DFT-r2SCAN predicts that the Mg_Cu + H_i defect complex in cubic Cu (copper) (Fm-3m) (separated by 4.01 Å, 1 host atom adjacent to both, 6 Cu around H, 108-site supercell) (remark: not checked against measurements) has a binding energy (positive if they attract) of 0.004 eV. r²SCAN+rVV10 predicts that lone Cs atom on a substrate-free h-BN monolayer with a four-atom hole left by taking out one N and its three nearest neighbours (remark: this method missed its lab check) has a binding energy (at its deepest site, against the free atom, positive if bound) of 4.57 eV, an energy relative to the free atom (at the transition state for passing through) of -3.31 eV, an energy relative to bulk Cs (at its deepest site) of -3.79 eV, an energy relative to bulk Cs (at the transition state for passing through) of -2.54 eV, an energy relative to an adatom on the pristine sheet (at its deepest site) of -4.29 eV and an energy relative to an adatom on the pristine sheet (at the transition state for passing through) of -3.03 eV.